[HSEsol] AuAgIn, (001) surface slab, about 9 Å thick: density of states within about 0.2 eV of the Fermi level = 0.230 states/eV per atom
[hybrid DFT (HSE06)] TaRu2(001) slab in I41/amd, no. 141, 12.0 Å film (remark: doubtful: it includes the strain energy of another functional's geometry): surface energy = 2.83 J/m²
[r2SCAN+D3(BJ)-ATM] MgAs2 in I4122, no. 98, magnesium-site lithium, 1 in 16: substitution energy = 1.06 eV
[DFT (PBEsol)] YZrAs(100) slab in I4/mmm, no. 139, 8.1 Å film: computed band gap = 0.00 eV